When the strontium calcium rhodium oxide Sr2CaRhO6 (space group P21/c, no. 14) (300 K) is calculated with DFT (r2SCAN), the phonon thermal conductivity along the a axis is 2.3 W/m-K, the κ_L,b is 2.2 W/m-K and the phonon thermal conductivity parallel to c is 2.6 W/m-K.
We ran r2SCAN+U+rVV10 on the potassium manganese bromide KMnBr3 (space group Pnma, no. 62) (300 K) and found that its phonon thermal conductivity along the a axis is 0.64 W/m-K, its κ_L,b is 1.4 W/m-K and its phonon thermal conductivity parallel to c is 0.56 W/m-K.